Calculated properties

Q: What does PBEsol give for Ba4SSe3 (R-3m)?
A: The theoretical min. direct gap is 2.025 eV.

Q: What does HSE06 give for Hg₃Te₇Zn₄ (No. 160) (R3m ordering, 43% unlike pairs)?
A: The theoretical min. direct gap is 0.898 eV.

Q: What does r2SCAN give for Hf₃Y₄ (No. 139)?
A: The E_f is 0.15 eV per atom.

Task: estimate the r2SCAN result for AuRu₃Y₂ (No. 166) (fixed Y₂Ru₃Cu cell).
Answer: density of states within about 0.2 eV of the Fermi energy 1.011 states/eV per atom

Task: estimate the HSE12s result for CdHg₂S₂Se (No. 160).
Answer: theoretical E_gap 0.73 eV

Task: estimate the SevenNet-0 (machine-learned potential) result for AlGe₂Mo₂Pd₃W (No. 6).
Answer: E_f -0.19 eV per atom

Task: estimate the rev-vdW-DF2 result for BInN₂ (No. 187).
Answer: E_f 1.10 eV per atom

Task: estimate the r2SCAN result for Pb4Ge3Sn (Cmm2) (+3% biaxial strain in the (100) plane, other dimensions held).
Answer: density of states within about 0.2 eV of the Fermi energy 0.287 states/eV per atom and average in-plane normal stress (+ tensile, − compressive) 2.261 GPa

Q: What does r2SCAN give for Nb2Ag (I4/mmm)?
A: The density of states within about 0.2 eV of the Fermi energy is 0.649 states/eV per atom and the average vF is 5.555 10⁵ m/s.

Q: What does r2SCAN give for Al₄Co₈HfNb₃ (No. 221)?
A: The net magnetization is 0.44 μB per atom.

Q: What does PBEsol give for V2PdAu (P4/mmm)?
A: The E_f is -0.12 eV per atom.

Task: estimate the MACE-MPA-0 (machine-learned potential) result for FeLa₂NiRu₂ (No. 12).
Answer: average volume per atom 18.2 Å3/atom

Task: estimate the HSE06 result for AlPt₂Ti (No. 123) (under biaxial strain of -3% in the (001) plane, other dimensions fixed).
Answer: lowest optical phonon frequency at Γ (imaginary shown as negative) 88.43 cm⁻¹

Q: What does r2SCAN give for CaPbTi2O6 (P4mm)?
A: The E_f is -2.97 eV per atom.

Q: What does LDA give for Bi2PS (R-3m) (on the lattice of Bi2AsS)?
A: The theoretical E_gap is 0.00 eV.

Q: What does PET-OMat-S (machine-learned potential) give for Au₂B₂Ni₃ (No. 12)?
A: The lowest optical phonon frequency at Γ (imaginary shown as negative) is 82.16 cm⁻¹.

Q: What does rev-vdW-DF2 give for AlAsB₅N₅ (No. 187)?
A: The E_f is 1.30 eV per atom.

Task: estimate the r2SCAN+rVV10 result for S₈Ta₂VW (No. 44) (at a pressure of 1.5 GPa).
Answer: theoretical E_gap 0.00 eV

Task: estimate the optB88-vdW result for Ta2MoO8 (Cmm2) (at 10 GPa).
Answer: me* 0.58 mₑ

Q: What does HSE06 give for Al₅S₄Si (No. 87) (at a pressure of 12 GPa)?
A: The density of states within about 0.2 eV of the Fermi energy is 0.221 states/eV per atom.

Task: estimate the r2SCAN result for As₂KPb₂Rb (No. 156).
Answer: me* 0.34 mₑ

Q: What does PET-OMAD-S (machine-learned potential) give for Al₃As₅Ga₄N₂ (No. 44)?
A: The modulus of rigidity (Hill average) is 44.79 GPa, the isotropic Young's modulus in the Voigt–Reuss–Hill (VRH) scheme is 114.6 GPa, the Poisson's ratio (Voigt–Reuss–Hill average) is 0.279, the empirical Vickers hardness estimate is 6.763 GPa, the polycrystalline longitudinal elastic wave velocity vl is 5.513 km s⁻¹ and the polycrystalline transverse sound velocity is 3.053 km s⁻¹.

Task: estimate the r2SCAN result for Mo₃Zr (No. 225) (fixed TiMo₃ cell).
Answer: incompressibility 285 GPa

Task: estimate the HSE12s+SOC result for Sr2Ir (Fm-3m).
Answer: theoretical E_gap 0.00 eV

Task: estimate the revTPSS result for LiNaS₄SbSc (No. 10).
Answer: me* 0.78 mₑ

Task: estimate the SevenNet-l3i5 (machine-learned potential) result for Se₄Ti₅ (No. 87).
Answer: incompressibility 82 GPa

Task: estimate the LAK result for AgCo₄Fe (No. 25) (remark: doubtful: it includes the strain energy of another functional's geometry).
Answer: E_f 0.25 eV per atom

Task: estimate the MACE-MPA-0 (machine-learned potential) result for orthorhombic bismuth selenide (No. 62) (+0.75% biaxial strain parallel to (001)).
Answer: energy difference ΔE with respect to the unstrained lattice 0.459 meV per atom and average in-plane normal stress (+ tensile, − compressive) 0.322 GPa

Q: What does HSE06 give for Al₃GaP₂Sb₂ (No. 38)?
A: The theoretical E_gap is 1.13 eV.

Task: estimate the HSEsol result for MoPt₈V (No. 83).
Answer: theoretical E_gap 0.00 eV

Q: What does HSE06 give for In2Al3NP4 (R3m)?
A: The E_f is -0.42 eV per atom.

Q: What does LDA give for Cs₂F₅Fe (No. 123) (remark: doubtful: it includes the strain energy of another functional's geometry)?
A: The E_f is -2.86 eV per atom.